r2SCAN run on Ag₂CaIn (Fm-3m) finished: R(450 nm) = 69 %, R(550 nm) = 78 %, R(633 nm) = 78 %, R(650 nm) = 78 %